DFT results

K2RbAg3O6 (P2/m) / HSE06 (remark: doubtful: it includes the strain energy of another functional's geometry) / energy of mixing from RbAgO2 and KAgO2 in the Pmmm structure: 1.704 meV/atom